DFT results

According to RPBE at r2SCAN's lattice, C_O-Zr_Al in alpha-Al2O3 (space group No. 167) (charge -1, C1 symmetry) has an average distance between the defect C atom and 2 neighboring Al atoms of 1.866 angstrom.